Computed values

1. Rh(acac)(CO)2 adsorbed on Rh(211) precovered with 4.5 Si per nm², 1.78 nm² cell, acac: acetylacetonate: r2SCAN+rVV10//rev-vdW-DF2 (remark: the same calculation in rev-vdW-DF2 missed its lab check on clean surfaces; the slab's lower magnetic state isn't used) E_ads (negative if bound) -4.33 eV
2. Ir(hfac)(CO)2 adsorbed on Ir(211) precovered with 1.1 hfac per nm², 1.82 nm² cell, hfac: hexafluoroacetylacetonate: r2SCAN+rVV10//rev-vdW-DF2 (remark: the same calculation in rev-vdW-DF2 missed its lab check on clean surfaces) E_ads (negative if bound) -4.74 eV
3. Al(CH3)3 adsorbed on Al-terminated NiAl(100): r2SCAN+rVV10//rev-vdW-DF2 (remark: the same calculation in rev-vdW-DF2 missed its lab check; some starts fell apart, so it may be short-lived) E_ads (negative if bound) -1.74 eV, formation energy E_f with respect to solid aluminum and gaseous CH4 and H2 0.44 eV
4. RuCp2 adsorbed on Ge(100)-(2×1), with one SH and one H on each dimer, and every SH on the same side of the row, molecular adsorption, coverage 0.78 nm⁻²: rev-vdW-DF2//r2SCAN+rVV10 (remark: not checked against measurements) adsorption energy E_ads (negative = exothermic) -0.62 eV
5. H2O adsorbed on Ru(0001) precovered with 3.1 Me-amd per nm², 1.59 nm² cell, Me-amd: N,N'-dimethylacetamidinate: optB88-vdW//rev-vdW-DF2 (remark: the same calculation in rev-vdW-DF2 missed its lab check on clean surfaces) E_ads (negative if bound) -0.50 eV
6. Pt(MeCp)Me3 adsorbed on bare GaN(10-10), coverage 1.01 per nm², intact: rev-vdW-DF2//r2SCAN+rVV10 (remark: not checked against measurements; partly dissociated, with a bond stretched by over 18%; at best metastable, as a reacted form is lower in r2SCAN+rVV10) adsorption energy E_ads (negative = exothermic) -1.40 eV
7. CHF3/AlN(10-10), clean surface, molecular adsorption, coverage 1.08 nm⁻²: HSE06-D3//r2SCAN+rVV10 (remark: not checked against measurements) adsorption energy E_ads (negative = exothermic) -0.69 eV
8. (CH3)2NNH2 adsorbed on Mo(110) precovered with 1.1 PhMe per nm², surface cell area 1.75 nm²: r2SCAN+rVV10//rev-vdW-DF2 (remark: the same calculation in rev-vdW-DF2 missed its lab check on clean surfaces) E_ads (negative if bound) -1.69 eV
9. WOF4/WSi2(112) adsorption system (tetragonal phase, Si-terminated, 14.5 Si/nm² preadsorbed), surface cell area 1.24 nm²: optB88-vdW//rev-vdW-DF2 (remark: the same calculation in rev-vdW-DF2 missed its lab check on clean surfaces; an adsorbed state may be short-lived; the search may have missed a lower arrangement of the layer) E_ads (negative if bound) -0.83 eV, change in adsorption energy relative to the clean surface (positive = weaker binding) -0.14 eV
10. Cl adatom on Si-terminated tetragonal MoSi2(112) at an initial F coverage of 14.5 nm⁻², surface cell area 1.24 nm²: rev-vdW-DF2 (remark: this method missed its lab check on clean surfaces; the surface itself rearranges; the layer rearranges into a higher form than its reference, and a lower one may exist; the layer has a lower arrangement that the search missed; may include a further rebuilding of the surface) E_ads (negative if bound) -3.02 eV, change in adsorption energy relative to the clean surface (positive = weaker binding) 0.76 eV
11. B2H6 on chlorinated monoclinic HfO2(-111) with 2.3 singly coordinated (terminal) and 6.9 bridging Cl per nm², molecular adsorption, coverage 0.76 nm⁻²: RPBE-D3//r2SCAN+rVV10 (remark: not checked against measurements) adsorption energy E_ads (negative = exothermic) -0.25 eV